DFT results

formula  symmetry  case  method  remark  result
Al2B6N5P3  P3m1  -  hybrid DFT (HSE06)  -  strong-absorption onset (α = 10 μm⁻¹) 4.364 eV; R(589 nm) 19.55 %; index of refraction at 589 nm 2.585; optical constant k at λ = 589 nm 0.020; index of refraction at 193 nm 3.265; optical constant k at λ = 193 nm 0.978
SnIn2Au4  R-3m  -  DFT-PBEsol  -  density of states within about 0.2 eV of the Fermi energy 0.313 states/eV per atom
ordered In0.6Ga0.4As0.6Sb0.4  Imm2  uniaxial strain ∥ [010]: +1.5%  TM  -  atomic volume 28 Å³/atom
TaAuBr6  R-3  pressure: 8 GPa  DFT-PBEsol  -  theoretical energy band gap 0.7 eV
In2BiScO6  P-6m2  -  LAK  doubtful: it includes the strain energy of another functional's geometry  E_f -2.2 eV/atom
CoAu2PdIn  P3m1  -  DFT-PBEsol  -  atomic volume 17 Å³/atom
Ir7Mo  P-6m2  -  PET-OMat-S (machine-learned potential)  without LO-TO splitting  highest optical phonon frequency at Γ 204 1/cm
ZnNaRbS2  C2/c  -  hybrid DFT (HSE06)  -  lattice parameter a 8.181 Å; unit-cell edge length b 11.74 Å; unit-cell parameter c 6.470 Å; ρ 3.064 g/cm3; average nearest-neighbor distance 2.636 Å; interaxial angle β in the conventional cell 123.9 degrees
monoclinic ferrocene (C10H10Fe)  -  pressure: 3 GPa  HSE06+D3(BJ)  -  frequency of the lowest Γ-point optical mode (negative values denote imaginary frequencies) 63.75 1/cm
ordered NiZr0.625Ti0.375  I4/mmm  under +2.25% shear between [100] and [001]  DFT-PBEsol  -  theoretical energy band gap 0.0 eV
Al2Te3  Imm2  -  DFT (r2SCAN)  -  atomic volume 33 Å³/atom
InNiPtMg  F-43m  uniaxial strain ∥ [111]: +1%  DFT (r2SCAN)  -  density of states within about 0.2 eV of the Fermi energy 0.503 states/eV per atom; mean carrier speed at the Fermi energy 6.793 10⁵ m/s; E_strained − E_unstrained 0.804 meV per atom; tension-positive uniaxial stress 1.724 GPa